HSE gives Sr2LaNbO6 (space group I4/m) a calculated E_gap of 4.68 eV. GGA-PBEsol predicts that Y2ScAlS6 (space group R3) has a static dielectric constant ε0 of 19.1. SevenNet-0 (machine-learned potential) predicts that InSnO2 (space group R-3m) (remark: without LO-TO splitting) has a maximum zone-center phonon frequency (no LO-TO splitting) of 507 cm⁻¹. EAM (force field) gives Zr3Co (space group Cmcm) (+2.25% shear strain between [010] and [001]) (remark: doubtful: it relaxed to a cell whose proportions differ from the given one's by over 8%) a lowest zone-centre optic mode frequency (negative when imaginary) of 73.85 cm⁻¹.